Computed values

When Cu2CdGeTe4 [Fmm2] is calculated with PBEsol0, the calculated electronic band gap is 1.20 eV.
We ran HSE06 hybrid DFT on ordered Hf₀.₇₅Zr₀.₂₅PdGe [Cm, #8] (+1% uniaxial strain along [100]) and found that its calculated electronic band gap is 0.00 eV.
When W (-1% uniaxial strain along [110]) is calculated with HSEsol, the calculated electronic band gap is 0.00 eV. Measurements on unstrained W (Im-3m) find a band gap of 0 eV (a metal, no gap).
When FeTi₂ [I4/mmm, #139] (+1% biaxial strain in the (110) plane) is calculated with WC, the calculated electronic band gap is 0.00 eV.